Calculations on S migration by the vacancy mechanism in ZrO2 [P21/c] (monoclinic, on O's site, paired with a vacancy of O, charge 0) with DFT-r2SCAN (remark: In HSE06, in the smaller cell, the end of a hop relaxed to below the form that HSE06's barrier counts from, so that barrier may be too low by about 0.1 eV) yield an energy barrier for migration along [0 1 0] of 2.50 eV, a diffusion barrier in the (1 0 0) plane (upper limit) of 2.56 eV and an upper bound to the energy barrier for migration in three dimensions of 2.88 eV. With r²SCAN+rVV10, we obtain for C1 Nb2 Se1 Te1 [#156] an atomic volume of 18.5 A^3/atom. Calculations on the lutetium–nitrogen complex ($\mathrm{Lu_{Hf}}$–$\mathrm{N_{O}}$) in m-hafnium(IV) oxide with DFT-HSE06 (remark: the host may rearrange around Lu_Hf–N_O(+4)) yield a μ$_{spin}$(q = +4) of 0 μB. Calculations on nitrogen substituting for oxygen in Bi2 O2 Se3 Sr2 [#12] with r²SCAN with HSE06 band edges yield a no. of unpaired e⁻ (charge +3) of 2, a no. of unpaired e⁻ (charge 0) of 1 and a no. of unpaired e⁻ (charge -1) of 0.00. Calculations on the (100) face of cubic K$_2$Sn$_2$O$_3$ (outermost layer O, subsurface Sn$_4$O$_2$, from the bulk band edges) with DFT-HSE06 (remark: The ionisation energy lies outside the usual range, so it may be wrong) yield an E$_{vac}$ − E$_{CBM}$ of 1.60 eV. With r²SCAN with HSE06 band edges, we obtain for fluorine substituting for oxygen in La4 O7 Se3 Si2 [#141] (on the 32i (0.12, 0.11, 0.04) site) a (-1/+1) level relative to the valence band maximum of 2.57 eV and a (-1/+1) level's depth below the conduction band minimum of 0.76 eV. With DFT-HSE06, we obtain for the (001) face of Cl4 O2 Pu1 Rb2 [#12] (outermost layer Rb, subsurface O, from the bulk band edges) a VBM depth below vacuum of 7.22 eV. Calculations on the carbon–vacancy complex ($\mathrm{C_{Si}}$–$\mathrm{V_{Si}}$) in beta-trisilicon tetranitride with DFT-HSE06 (remark: the host may rearrange around C_Si–v_Si(-1); C_Si–v_Si can rearrange into a lower defect) yield a (-1/0) level relative to the valence band maximum of 1.57 eV and a (-1/0) level's depth below the conduction band minimum of 4.21 eV. Calculations on the gold–tellurium complex ($\mathrm{Au_{Si}}$–$\mathrm{Te_{Si}}$) in diamond cubic elemental silicon [#227] with DFT-HSE06 yield a binding energy ($\mathrm{Au_{Si}}$ (q = -1) + $\mathrm{Te_{Si}}$ (q = +2) -> ($\mathrm{Au_{Si}}$–$\mathrm{Te_{Si}}$) (q = +1), energy cost of separating the pair) of 1.56 eV, a binding energy ($\mathrm{Au_{Si}}$ (q = -1) + $\mathrm{Te_{Si}}$ (q = +1) -> ($\mathrm{Au_{Si}}$–$\mathrm{Te_{Si}}$) (q = 0), energy cost of separating the pair) of 1.81 eV and a binding energy ($\mathrm{Au_{Si}}$ (q = -1) + $\mathrm{Te_{Si}}$ (q = 0) -> ($\mathrm{Au_{Si}}$–$\mathrm{Te_{Si}}$) (q = -1), energy cost of separating the pair) of 1.92 eV. With DFT-r2SCAN, we obtain for the (10-10) surface of Nd2Zn6Ge3 [P-62m] (ending in Ge over Nd) a tensile surface stress τ averaged over in-plane directions of 0.0 N/m. With r²SCAN with HSE06 band edges, we obtain for the hafnium self-interstitial in pyrochlore LHO (in the growth limit that most favours this defect) (remark: further charges may be stable) an energy of formation for net charge +4 with the electron chemical potential at the VBM of -12.76 eV, an energy of formation for net charge +3 with the electron chemical potential at the VBM of -8.69 eV, an energy of formation for net charge +2 with the electron chemical potential at the VBM of -4.58 eV, an energy of formation for net charge +1 with the electron chemical potential at the VBM of 0.30 eV, an energy of formation for net charge 0 with the electron chemical potential at the VBM of 5.02 eV and an energy of formation for net charge -1 with the electron chemical potential at the VBM of 9.97 eV. With DFT-r2SCAN, we obtain for Eu1 P2 Pd2 [#139] a nearest-neighbour P–P distance of 2.21 Å, a closest Pd–P contact distance of 2.49 Å and a closest Eu–P contact distance of 3.15 Å. With DFT-HSE06, we obtain for the (110) face of chalcopyrite cadmium germanium diarsenide [#122] (outermost layer As, subsurface CdGe, from the bulk band edges) a VBM depth below vacuum of 5.10 eV. Calculations on the (010) face of β-Sr$_2$GeN$_2$ (outermost layer Sr, subsurface N) with DFT-r2SCAN yield a specific surface energy of 0.65 J/m^2. With r²SCAN+rVV10 with HSE06 band edges, we obtain for Ti on Ta's site in Ta2PdS6 [C2/m] (in the growth that favours it most) an E$_{form}$ (E$_F$ at midgap) of 0.52 eV. With r²SCAN with HSE06 band edges, we obtain for calcium substituting for sodium in Na$_2$MgSi$_5$O$_{12}$ pyroxene (2f position, fractional coordinates 0.5, 0.46, 0.25, optimal growth conditions for forming this defect) (remark: further charges may be stable) an E$_{form}$ (E$_F$ at midgap) of -0.11 eV. With DFT-HSE06, we obtain for the arsenic–arsenic complex ($\mathrm{As_{Si}}$–$\mathrm{As_{Si}}$) in alpha-quartz silicon(IV) oxide [#154] (remark: the host may rearrange around As_Si–As_Si(-2)) a μ$_{spin}$(q = -2) of 0 μB. With DFT-HSE06, we obtain for the carbon–carbon complex ($\mathrm{C_{Al}}$–$\mathrm{C_{O}}$) in α-aluminum(III) oxide [#167] (remark: the host may rearrange around C_Al–C_O(+7); C_Al–C_O(+7) may not be converged; a level of C_Al–C_O may be missing; shallow levels aren't counted) a maximum stable defect charge q of 7 e. Calculations on a calcium-on-copper antisite defect in As1 Ca1 Cu1 [#194] (in the growth limit that most favours this defect) with r²SCAN with HSE06 band edges yield an E$_{form}$ (E$_F$ at midgap) of 2.65 eV. Calculations on the (100) face of F3 Nb2 O2 [#15] (outermost layer a half-occupied layer of F, subsurface F and Nb, from the bulk band edges) with DFT-r2SCAN yield a VBM depth below vacuum of 5.62 eV. Calculations on the (01$\bar{1}$1) face of Bi2 Li3 Nd1 [#164] (outermost layer a half-occupied layer of Li, subsurface Li and Bi) with DFT-r2SCAN yield a tensile surface stress τ averaged over in-plane directions of 0.4 N/m. With r²SCAN with HSE06 band edges, we obtain for a lead vacancy in B5 Na1 O9 Pb1 [#14] a (-2/-1) level relative to the valence band maximum of 2.86 eV and a (-2/-1) level's depth below the conduction band minimum of 3.09 eV. Calculations on the (110) face of ordered In$_{0.75}$Ga$_{0.25}$P [#215] (outermost layer InGaP$_2$, subsurface P, from the bulk band edges) with DFT-r2SCAN yield an E$_{vac}$ − E$_{CBM}$ of 4.28 eV. With DFT-r2SCAN, we obtain for a neutral oxygen vacancy in high-temperature barium metasilicate (4a position, fractional coordinates 0.18, 0.28, 0.54, oxygen-rich environment) a ΔE$_f$ of 5.70 eV. Calculations on the (0001) face of B2 Co3 Tb1 [#191] (outermost layer a half-occupied layer of Co, subsurface TbB$_2$) with DFT-r2SCAN yield a tensile surface stress τ averaged over in-plane directions of 0.4 N/m. With r²SCAN with HSE06 band edges, we obtain for lithium substituting for calcium in Ca1 O5 Si2 [#2] (Wyckoff 2i, x = 0.11, y = 0.53, z = 0.21, growth conditions giving the defect its lowest formation energy) (remark: further charges may be stable) an E$_{form}$ (E$_F$ at midgap) of -0.24 eV. Calculations on the nitrogen self-interstitial in Mg1 N2 Zr1 [#141] with DFT-HSE06 (remark: further charges may be stable) yield a (+2/+3) level relative to the valence band maximum of 0.13 eV, a (+2/+3) level's depth below the conduction band minimum of 1.47 eV, a (+1/+2) level relative to the valence band maximum of 0.49 eV, a (+1/+2) level's depth below the conduction band minimum of 1.10 eV, a (0/+1) level relative to the valence band maximum of 0.76 eV and a (0/+1) level's depth below the conduction band minimum of 0.84 eV. With DFT-r2SCAN, we obtain for a neutral Cu vacancy in LaCuOTe [P4/nmm] (Cu-rich) a ΔE$_f$ of -0.13 eV. Calculations on the (010) surface of Mg2TaN3 [Cmc21] (ending in Mg2TaN3 over Mg2TaN3) with DFT-r2SCAN yield a specific surface energy of 1.85 J/m^2. Calculations on the (211) face of zinc-blende beryllium monosulfide [#216] (outermost layer a half-occupied layer of BeS, subsurface BeS, from the bulk band edges) with DFT-r2SCAN yield a VBM depth below vacuum of 6.39 eV. With r²SCAN with HSE06 band edges, we obtain for As vacancy in TaRuAs [F-43m] a zero-phonon line for hole capture in charge state 0 of 0.74 eV, a structural relaxation energy after a defect of charge 0 captures a hole of 0.13 eV, a mean phonon energy of the q → q + 1 hole-capture transition with q = 0 of 18 meV, a Huang–Rhys factor S (lower bound, hole capture, q = 0) of 7.1, a ΔE$_b$ (classical, nonradiative hole capture, q = 0) of 0.75 eV and an emission peak energy for radiative hole capture in charge state 0 of 0.62 eV. Calculations on lithium substituting for magnesium in Hg1 Mg1 P4 Sn2 [#82] with DFT-HSE06 yield a (-1/0) level relative to the valence band maximum of 0.03 eV and a (-1/0) level's depth below the conduction band minimum of 1.32 eV.